Simulation summary

| compound | case | method | remark | result |
|---|---|---|---|---|
| the reaction CH3CH2OH* → CH3CH2O* + H* on Pt(111) | - | r²SCAN+rVV10//rev-vdW-DF2 | not checked against measurements | reaction energy for separately adsorbed reactants and products 0.22 eV |
| bare tetragonal W2N(001), of the β-Mo2N type | etch step *NH + HCl(g) → Cl (on 2 W) + *NH-H (HCl splitting its H-Cl bond; once the site has reacted with 1 HCl), 1.46 nm² cell | RPBE//r²SCAN+rVV10 | not checked against measurements; its electronic state is in doubt; the product is barely a minimum; the reference surface relaxed to a lower form; the surface is metastable, as it has a lower form | reaction energy from the separated reactants to the product -0.29 eV |
| CHCCH* → CHC* + CH* on Hf/N-terminated HfN(100) | - | r²SCAN+rVV10//rev-vdW-DF2 | not checked against measurements | reaction energy for separately adsorbed reactants and products 1.28 eV |
| dissociation of adsorbed Mo(NH3)P(PF3) into adsorbed Mo(NH3)(PF3) and P on Mo/N-terminated β-Mo2N(001) | - | RPBE//rev-vdW-DF2 | this method puts whole depositions too far uphill | reaction energy for separately adsorbed reactants and products 0.30 eV |
| (10-10)-oriented GaN with one Ga–NH2 bond per surface Ga and one N–H bond per surface N | etch step *Ga + *NH2 + HCl(g) → *Ga-Cl + NH3(g) (HCl turning NH2 into NH3), 0.99 nm² cell | r²SCAN+rVV10 | not checked against measurements | ΣE(isolated products) − ΣE(isolated reactants) -0.99 eV; reaction energy E_rxn (separated reactants to separated products, best of the sites sampled) -1.14 eV |
| NH3(ads) → NH2(ads) + H(ads) on Me-amd-precovered (2.5 nm⁻²) Rh(111) | 1.57 nm² cell, Me-amd: N,N'-dimethylacetamidinate | RPBE//rev-vdW-DF2 | not checked against measurements | reaction energy for separately adsorbed reactants and products 0.03 eV |
| amorphous LaAlO3 network | reaction Al-O + H2 → Al-H + H-O of one molecule with one Al-O bond, at one 1.76 Å bond picked for a low transition state, with the attacked Al bonded to 4 O, and the leaving O to 1 Al and 3 La at angles of 84°, 123° and 131° to the bond | r²SCAN+rVV10 | this method missed its lab check on reaction energies; a learned potential made the glass; other bonds change too; the search is unsure in glasses with a metal; the attacked bond doesn't fully break | reaction energy relative to the gas-phase molecule and the pristine glass (negative = exothermic) 0.32 eV |
| β-Si3N4(0001) with a mixed termination of 6.0 NH2 nm⁻² and 6.0 NH nm⁻² | etch step (*N)GeF3 + HF(g) → *NH + GeF4(g) (HF breaking the last Ge-N back bond; once the site has reacted with 2 HF; Ge in place of the reacting Si atom; the site also has a dative bond to *NH; the site also has a dative bond to *NH2), 1.50 nm² cell | HSE06-D3(BJ)//r²SCAN+rVV10 | not checked against measurements; other bonds change too; the by-product is still bonded; the reference surface relaxed to a lower form | reaction energy from separated reactants to adsorbed products -0.78 eV; E_des of the gaseous product 1.41 eV |
| Ge(110) surface with its remaining dangling bonds terminated by H | reaction GeH3* + H* → GeH2* + H2(g) (elimination from an adsorbed fragment; the group's H leaves with the other site's H) at two bonded surface atoms (Ge-GeH3 and Ge-H), 1.36 nm² cell | HSE06-D3(BJ)//r²SCAN+rVV10 with a CCSD(T) cluster correction | not checked against measurements; other bonds change too | energy change of reaction, final state = separated products 1.94 eV; energy change of reaction up to the adsorbed products 1.88 eV; ΔE_des of the gaseous product 0.06 eV |
| reaction Ir(CH2CH)(C2H4)(acac)* → Ir(C2H4)(acac)* + CH2CH* on Ir(100) | acac: acetylacetonate | optB88-vdW//rev-vdW-DF2 | this method puts whole depositions too far uphill | reaction energy for separately adsorbed reactants and products -0.28 eV |
| HN(CH3)2* dissociation into N(CH3)2* + H* on ScSi(010) (Sc/Si termination, c < a < b setting) | - | optB88-vdW//rev-vdW-DF2 | not checked against measurements | reaction energy for separately adsorbed reactants and products -0.47 eV |
| reaction Al(N(CH3)2)Cl2* → Al(N(CH3)2)Cl* + Cl* on Al/Cu-terminated θ-CuAl2(101) | - | RPBE//rev-vdW-DF2 | this method puts whole depositions too far uphill | reaction energy for separately adsorbed reactants and products 0.10 eV |
| ZnF2(110) with a single ZnF2 unit added | ligand transfer F* + AlCl(CH3)2 → CH3* + AlFCl(CH3), which hands CH3 to the added Zn atom (originally bonded to 5 F), 1.65 nm² cell | RPBE//r²SCAN+rVV10 | not checked against measurements; a surface atom is also pulled from its site | ΔE from the most strongly bound state found to the isolated products 1.22 eV |
| the reaction SiH2I* → SiHI* + H* on Co/Si-terminated CoSi2(110) | - | r²SCAN+rVV10//rev-vdW-DF2 | not checked against measurements | reaction energy for separately adsorbed reactants and products -0.13 eV |
| dissociation of adsorbed IrCl(CO) into adsorbed IrCl and CO on the Al/Ir-terminated IrAl(110) surface bearing 4.9 I atoms per nm² | 1.02 nm² cell | r²SCAN+rVV10//rev-vdW-DF2 | this method puts whole depositions too far uphill | reaction energy for separately adsorbed reactants and products -0.36 eV |
| Si2H6(ads) → 2 SiH3(ads) on Mo3Si(110) (Si-terminated) with a preadsorbed Br coverage of 7.4 nm⁻² | 1.35 nm² cell | rev-vdW-DF2 | not checked against measurements; the layer rearranges into a higher form than its reference, and a lower one may exist; an adsorbed state may be short-lived | reaction energy for separately adsorbed reactants and products 0.78 eV |
| loss of one I atom from adsorbed SiClI2 to the surface, forming SiClI* and I*, on Si-terminated Mo5Si3(110) | - | r²SCAN+rVV10//rev-vdW-DF2 | not checked against measurements | reaction energy for separately adsorbed reactants and products -1.19 eV |
| N(CH3)2* → CH3NCH2* + H* on Al-terminated Al3Ta(110) with 17.2 Al/nm² preadsorbed | 1.4 nm² cell | RPBE//rev-vdW-DF2 | not checked against measurements; the surface itself rearranges | reaction energy for separately adsorbed reactants and products 0.98 eV |
| amorphous Nb2O5 | reaction Nb-O + NH3 → Nb-NH2 + H-O of one molecule with one Nb-O bond, at one 1.84 Å bond picked for a low transition state, with the attacked Nb bonded to 5 O, and the leaving O to 2 Nb at an angle of 132° to the bond | rev-vdW-DF2 on r²SCAN+rVV10 geometries | the same calculation in r2SCAN+rVV10 missed its lab check on reaction energies; a learned potential made the glass; other bonds change too; the search is unsure in glasses with a metal | reaction energy relative to the gas-phase molecule and the pristine glass (negative = exothermic) -1.01 eV |
| Si0.5Ge0.5(100)-(2×1), with one Cl on each dimer atom | etch step (*GeCl)(*Si)2SiCl + H(g) → Si-H-Si, with the radical bridging the two atoms whose bond has parted (H• breaking the Si-Si back bond), at a site where one Si atom starts bonded to Cl at 2.05, Si at 2.35, Si at 2.36, Ge at 2.47 Å, 1.22 nm² cell | RPBE//r²SCAN+rVV10 | not checked against measurements; one random arrangement of the alloy; the product isn't quite the equation's | energy change of reaction from isolated reactants to product, best site found -0.73 eV |
| bare (001) surface of monoclinic ZrO2 | etch step Cl2(g) → Cl (on 1 O and 2 Zr) + Cl (on 1 Zr) (Cl2 breaking its Cl-Cl bond), 1.07 nm² cell | r²SCAN+rVV10 | not checked against measurements; the molecule's bond ends only stretched, and its full parting wasn't followed; the surface is metastable, as it has a lower form | reaction energy from separated reactants to product -1.09 eV |
| the reaction CH3CH2CH2CH* → CH3CH2CH2C* + H* on Al/Cu-terminated η2-CuAl(001) (axes b < c < a) | - | optB88-vdW//rev-vdW-DF2 | not checked against measurements | reaction energy for separately adsorbed reactants and products 0.54 eV |
| SiOCN (amorphous, 11 at% H, model formula Si40O40N18C10H14) | reaction Si-C + HCl → Si-Cl + H-C of one molecule with one Si-C bond, at one 2.02 Å bond picked as typical, with the attacked Si bonded to 2 O and 2 C, and the leaving C to 4 Si at angles of 100°, 110° and 122° to the bond | r²SCAN on r²SCAN+rVV10 geometries | the same calculation in r2SCAN+rVV10 missed its lab check on reaction energies; the glass is a bond-switching model; other bonds change too | reaction energy relative to the gas-phase molecule and the pristine glass (negative = exothermic) -0.68 eV |
| Si(100)-(2×1), with one H on each dimer atom | etch step (*Si)2(*SiH)Si• + IF5(g) → (*Si)2(*SiH)SiF + IF4(g) (the dangling bond taking F from IF5), 1.18 nm² cell | RPBE//r²SCAN+rVV10 | not checked against measurements; other bonds change too | ΣE(isolated products) − ΣE(isolated reactants) -1.99 eV; reaction energy from separated reactants to adsorbed products -2.68 eV; E_des of the gaseous product 0.69 eV |